Relaxed structures from a DFT study of C2H4 adsorbed on bare Si0.5Ge0.5(100), with buckled dimers (p(2×2))

They can include metastable forms and reference structures, such as a clean host or a free molecule. Learned potentials proposed many of the starting structures, and made any amorphous part.

A slab (C2Ge28H20Si28), relaxed in r2SCAN+rVV10 with the first 32 atoms held:
78
Lattice="11.0667 0 0 0 11.0667 0 0 0 31" pbc="T T F"
H 3.598 0.842 5.015
H 9.121 0.841 5.006
H 4.704 1.916 5.021
H 10.257 1.954 5.036
H 0.807 3.582 5.037
H 6.372 3.599 5.017
H 1.93 4.685 5.029
H 7.483 4.721 5.046
H 9.133 6.326 5.044
H 3.584 6.371 5
H 4.724 7.489 5.036
H 10.237 7.505 5.044
H 0.831 9.102 5.049
H 6.342 9.119 5.042
H 1.928 10.234 5.017
H 7.467 10.225 5.018
Ge 2.767 0 5.959
Ge 8.3 0 5.959
Si 0 2.767 5.959
Ge 5.533 2.767 5.959
Ge 2.767 5.533 5.959
Si 8.3 5.533 5.959
Si 0 8.3 5.959
Si 5.533 8.3 5.959
Si 1.383 1.383 7.343
Ge 6.917 1.383 7.343
Si 4.15 4.15 7.343
Ge 9.683 4.15 7.343
Si 1.383 6.917 7.343
Si 6.917 6.917 7.343
Ge 4.15 9.683 7.343
Ge 9.683 9.683 7.343
Si 2.718 2.82 8.67
Si 0.038 5.526 8.7
Ge 5.542 5.52 8.73
Ge 2.774 8.255 8.744
Si 8.245 8.318 8.684
Si 5.539 11.057 8.71
Ge 0.007 0.032 8.765
Ge 8.341 2.729 8.791
Ge 4.101 1.39 9.98
Ge 9.631 6.902 9.982
Si 6.941 4.138 10.076
Si 1.363 4.152 10.12
Si 1.413 9.675 10.051
Si 9.73 1.39 10.233
Ge 4.184 6.907 10.243
Ge 6.886 9.678 10.159
Ge 5.495 2.781 11.398
Si 8.24 5.572 11.374
Ge 11.043 8.316 11.383
Si 2.758 11.053 11.36
Si 0.066 2.765 11.555
Ge 2.725 5.481 11.625
Ge 8.352 11.035 11.622
Si 5.55 8.323 11.652
Si 1.511 1.362 12.848
Ge 9.689 4.252 12.83
Si 7.02 6.917 12.889
Si 4.032 9.721 12.858
Ge 6.906 1.423 12.984
Ge 4.129 4.021 13.002
Ge 1.443 7.08 13.005
Si 9.668 9.537 12.979
Si 0.667 10.392 13.61
Si 4.768 0.7 13.661
Si 10.376 6.362 13.681
Si 6.007 5.112 14.02
Ge 7.737 3.443 14.072
Ge 3.116 2.267 14.516
Ge 8.658 7.882 14.483
Ge 2.379 8.868 14.493
C 6.283 4.876 15.925
C 7.469 3.887 16.025
H 8.378 4.358 16.403
H 5.375 4.455 16.364
H 6.487 5.821 16.432
H 7.256 3.005 16.628

A slab (C2Ge28H20Si28), relaxed in r2SCAN+rVV10 with the first 32 atoms held:
78
Lattice="11.0667 0 0 0 11.0667 0 0 0 31" pbc="T T F"
H 3.598 0.842 5.015
H 9.121 0.841 5.006
H 4.704 1.916 5.021
H 10.257 1.954 5.036
H 0.807 3.582 5.037
H 6.372 3.599 5.017
H 1.93 4.685 5.029
H 7.483 4.721 5.046
H 9.133 6.326 5.044
H 3.584 6.371 5
H 4.724 7.489 5.036
H 10.237 7.505 5.044
H 0.831 9.102 5.049
H 6.342 9.119 5.042
H 1.928 10.234 5.017
H 7.467 10.225 5.018
Ge 2.767 0 5.959
Ge 8.3 0 5.959
Si 0 2.767 5.959
Ge 5.533 2.767 5.959
Ge 2.767 5.533 5.959
Si 8.3 5.533 5.959
Si 0 8.3 5.959
Si 5.533 8.3 5.959
Si 1.383 1.383 7.343
Ge 6.917 1.383 7.343
Si 4.15 4.15 7.343
Ge 9.683 4.15 7.343
Si 1.383 6.917 7.343
Si 6.917 6.917 7.343
Ge 4.15 9.683 7.343
Ge 9.683 9.683 7.343
Si 2.708 2.842 8.661
Si 0.048 5.533 8.709
Ge 5.556 5.495 8.732
Ge 2.769 8.25 8.735
Si 8.269 8.319 8.692
Si 5.541 11.065 8.716
Ge 11.038 0.042 8.756
Ge 8.341 2.719 8.794
Ge 4.141 1.476 9.96
Ge 9.681 6.934 10.021
Si 1.412 9.711 9.999
Si 1.343 4.144 10.136
Si 6.966 4.131 10.098
Ge 4.171 6.87 10.215
Ge 6.912 9.678 10.152
Si 9.692 1.367 10.26
Si 2.747 0.06 11.227
Si 8.3 5.556 11.384
Ge 0.087 8.35 11.444
Ge 5.607 2.727 11.48
Si 0.015 2.766 11.559
Ge 2.755 5.434 11.64
Si 5.564 8.271 11.569
Ge 8.284 11.054 11.705
Si 4.114 9.832 12.559
Si 1.472 1.334 12.776
Ge 9.565 4.127 12.906
Si 6.981 6.843 12.863
Si 9.592 9.473 12.989
Ge 4.035 3.887 13.07
Ge 1.433 6.961 13.073
Ge 6.804 1.379 13.153
Si 0.544 10.427 13.546
Si 6.145 4.771 13.626
Si 10.325 6.225 13.709
Si 4.803 0.336 14.131
Ge 2.459 9.006 14.06
Ge 3.053 2.102 14.537
Ge 7.82 3.246 14.541
Ge 8.625 7.783 14.482
H 5.511 9.423 15.468
C 4.736 10.179 15.634
C 3.362 9.491 15.819
H 2.66 10.158 16.321
H 3.456 8.588 16.425
H 4.992 10.696 16.564

A slab (C2Ge28H20Si28), relaxed in r2SCAN+rVV10 with the first 32 atoms held:
78
Lattice="11.0667 0 0 0 11.0667 0 0 0 31" pbc="T T F"
H 3.598 0.842 5.015
H 9.121 0.841 5.006
H 4.704 1.916 5.021
H 10.257 1.954 5.036
H 0.807 3.582 5.037
H 6.372 3.599 5.017
H 1.93 4.685 5.029
H 7.483 4.721 5.046
H 9.133 6.326 5.044
H 3.584 6.371 5
H 4.724 7.489 5.036
H 10.237 7.505 5.044
H 0.831 9.102 5.049
H 6.342 9.119 5.042
H 1.928 10.234 5.017
H 7.467 10.225 5.018
Ge 2.767 0 5.959
Ge 8.3 0 5.959
Si 0 2.767 5.959
Ge 5.533 2.767 5.959
Ge 2.767 5.533 5.959
Si 8.3 5.533 5.959
Si 0 8.3 5.959
Si 5.533 8.3 5.959
Si 1.383 1.383 7.343
Ge 6.917 1.383 7.343
Si 4.15 4.15 7.343
Ge 9.683 4.15 7.343
Si 1.383 6.917 7.343
Si 6.917 6.917 7.343
Ge 4.15 9.683 7.343
Ge 9.683 9.683 7.343
Si 2.718 2.816 8.675
Si 0.042 5.524 8.703
Ge 5.544 5.521 8.716
Ge 2.768 8.261 8.738
Si 8.238 8.326 8.69
Si 5.541 11.06 8.724
Ge 0.011 0.029 8.761
Ge 8.34 2.724 8.785
Ge 4.109 1.409 10.002
Ge 9.647 6.921 9.975
Si 1.354 4.134 10.13
Si 6.949 4.155 10.057
Si 1.428 9.691 10.055
Si 9.72 1.37 10.22
Ge 4.187 6.907 10.213
Ge 6.888 9.68 10.191
Ge 5.579 2.766 11.403
Si 8.285 5.546 11.357
Ge -0.001 8.321 11.384
Si 2.805 11.025 11.373
Si 0.015 2.764 11.553
Ge 2.724 5.504 11.596
Si 5.528 8.291 11.655
Ge 8.351 11.059 11.655
Si 1.41 1.278 12.795
Ge 9.588 4.167 12.878
Si 7.045 6.9 12.866
Si 4.056 9.706 12.884
Ge 6.93 1.489 12.993
Ge 4.147 4.086 13.001
Ge 1.417 7.044 13.004
Si 9.647 9.505 12.98
Si 0.66 10.293 13.626
Si 6.281 4.844 13.664
Si 10.365 6.265 13.668
Si 5.056 0.427 14.024
Ge 3.298 2.058 14.065
Ge 7.902 3.242 14.527
Ge 8.673 7.828 14.492
Ge 2.396 8.808 14.483
C 4.777 0.656 15.928
C 3.559 1.604 16.019
H 2.66 1.097 16.373
H 5.67 1.112 16.363
H 4.606 10.776 16.444
H 3.731 2.485 16.637

A slab (C2Ge28H20Si28), relaxed in r2SCAN+rVV10 with the first 32 atoms held:
78
Lattice="11.0667 0 0 0 11.0667 0 0 0 31" pbc="T T F"
H 3.598 0.842 5.015
H 9.121 0.841 5.006
H 4.704 1.916 5.021
H 10.257 1.954 5.036
H 0.807 3.582 5.037
H 6.372 3.599 5.017
H 1.93 4.685 5.029
H 7.483 4.721 5.046
H 9.133 6.326 5.044
H 3.584 6.371 5
H 4.724 7.489 5.036
H 10.237 7.505 5.044
H 0.831 9.102 5.049
H 6.342 9.119 5.042
H 1.928 10.234 5.017
H 7.467 10.225 5.018
Ge 2.767 0 5.959
Ge 8.3 0 5.959
Si 0 2.767 5.959
Ge 5.533 2.767 5.959
Ge 2.767 5.533 5.959
Si 8.3 5.533 5.959
Si 0 8.3 5.959
Si 5.533 8.3 5.959
Si 1.383 1.383 7.343
Ge 6.917 1.383 7.343
Si 4.15 4.15 7.343
Ge 9.683 4.15 7.343
Si 1.383 6.917 7.343
Si 6.917 6.917 7.343
Ge 4.15 9.683 7.343
Ge 9.683 9.683 7.343
Si 2.711 2.834 8.665
Si 0.029 5.548 8.71
Ge 5.544 5.506 8.732
Ge 2.774 8.238 8.731
Si 8.251 8.324 8.693
Si 5.574 11.051 8.709
Ge 0.006 0.028 8.763
Ge 8.318 2.726 8.794
Ge 4.106 1.382 9.928
Ge 9.635 6.93 10.019
Si 1.383 9.62 10.028
Si 6.914 4.12 10.111
Si 1.361 4.178 10.122
Si 9.712 1.391 10.215
Ge 4.197 6.901 10.226
Ge 6.93 9.699 10.195
Si 2.797 10.991 11.23
Si 8.259 5.532 11.388
Ge 5.434 2.748 11.458
Si 0.016 2.805 11.504
Ge 10.996 8.37 11.462
Ge 2.701 5.55 11.636
Si 5.568 8.304 11.625
Ge 8.408 11.054 11.7
Si 1.429 1.235 12.544
Si 4.073 9.728 12.787
Ge 9.656 4.245 12.88
Si 7.071 6.954 12.894
Ge 7.043 1.568 13.034
Ge 1.486 7.178 13.04
Ge 4.073 4.106 13.099
Si 9.812 9.654 13.111
Si 4.968 0.627 13.579
Si 10.433 6.376 13.647
Si 6.25 4.916 13.689
Ge 3.059 2.046 14.084
Si 0.683 10.714 14.085
Ge 7.937 3.362 14.536
Ge 8.736 7.894 14.499
Ge 2.458 8.96 14.511
H 11.047 1.616 15.442
C 0.751 0.854 15.605
C 2.124 1.534 15.817
H 2.817 0.856 16.319
H 2.026 2.427 16.438
H 0.483 0.325 16.525
